Calculated properties

At the harmonic transition-state theory on rev-vdW-DF2 level, the reaction Ru(C6H6)(chd)* → Ru(chd)* + C6H6* on Ru(0001) precovered with 7.5 CO per nm² (1.59 nm² cell, chd: 1,3-cyclohexadiene) (remark: this method missed its lab check on clean surfaces' barriers; the path may rise further; only an estimate, as no saddle converged; may be too fast, as any rise to the separated fragments isn't counted) shows a log10 of the forward rate constant in s⁻¹ (200 °C) of 2.5, a log10 of the forward rate constant in s⁻¹ (300 °C) of 4.2 and a log10 of the forward rate constant in s⁻¹ (400 °C) of 5.3.